Compound	Space group	Case	Method	Remark	Specific surface energy [J/m2]
(2 1 1)-oriented KAg9Zn2 surface	I41/amd, tetragonal	-	r²SCAN	-	0.80
(2 1 0)-oriented ordered CdSe0.75S0.25 surface	Pmn21, orthorhombic	-	r2SCAN+rVV10	-	0.45
(12-34)-oriented Y3ZnIn2 surface	P-3m1, trigonal	-	r²SCAN	-	1.11
(1 1 0)-oriented IrIn2 surface	Fm-3m, cubic	-	r²SCAN	-	1.12
(1 0 3)-oriented ordered TiIn0.8Al0.2 surface	P4/mmm, tetragonal	-	r²SCAN	-	1.38
Ga2AlN3	Cmc21	(310) surface	r²SCAN	-	2.04
Al4C2SeS	R3m	(01-18) surface	r²SCAN	perhaps lowered by a distortion	0.85
(2 0 1)-oriented YTa3C4 surface	Cmmm, orthorhombic	-	r²SCAN	-	1.40
(1 1 1)-oriented DyThNi4 surface	Pmmm, orthorhombic	-	r²SCAN	-	1.34
yuanjiangite (AuSn)	-	(20-21) slab	r²SCAN	-	0.66
(11-22)-oriented PbMn2O6 surface	P-31m, trigonal	-	r2SCAN+U	may be polar	1.27
(11-23)-oriented CdAl4Sb4S surface	R3m, rhombohedral	-	r2SCAN+rVV10	may be polar	0.80
(1 0 0)-oriented BaSbF5 surface	Pbcm, orthorhombic	-	r²SCAN	-	0.29
Y3Cu2	P4/mbm	(001) surface	r²SCAN	-	1.08
(1 3 0)-oriented orthorhombic Mn2B surface	Fddd, orthorhombic	-	r²SCAN	-	2.64
(2 0 -1)-oriented Ca2CdAs2 surface	Cm, monoclinic	-	r2SCAN+rVV10	-	0.90
(1 0 -1)-oriented Magnéli phase V5O9 surface	-	-	r2SCAN+rVV10	-	1.35
(21-31)-oriented CaIr3B2 surface	P6/mmm, hexagonal	-	r²SCAN	-	2.18
Ta2BC	Cmcm	(101) surface	r²SCAN	-	2.28
(0 0 1)-oriented Bi2WO6 surface	C2/m, monoclinic	-	r²SCAN	-	0.59
(1 1 0)-oriented beta′-Ni2TiAl surface	-	spin polarisation off	r²SCAN	-	1.98
(01-18)-oriented IrCu3 surface	R-3m, rhombohedral	-	r²SCAN	-	1.72
Mg3MoN4	I-42m	(112) surface	r²SCAN	-	1.77
(1 0 0)-oriented ThPd3 surface	Pm-3m, cubic	-	r²SCAN	-	1.26
(1 0 1)-oriented La2TiN3 surface	Cmcm, orthorhombic	-	r²SCAN	-	0.87
(10-12)-oriented Pt2Si3 surface	P63/mmc, hexagonal	-	PBEsol	perhaps lowered by a distortion	1.32
(2 1 0)-oriented Co9S8 surface	Fm-3m, cubic	-	r²SCAN	-	1.15
(1 0 1)-oriented ScNiSn surface	Pnma, orthorhombic	spin polarisation off	r²SCAN	-	1.23
(1 0 0)-oriented Hg2BeTe3 surface	Cmc21, orthorhombic	-	r²SCAN	-	0.13
(0 1 5)-oriented Fe4Ni5Zn surface	Pmmm, orthorhombic	-	r²SCAN	-	2.15
TiV5	P-1	(100) surface	r²SCAN	-	2.35
HfTi2MnCo8	R3m	(10-17) surface	r²SCAN	-	2.58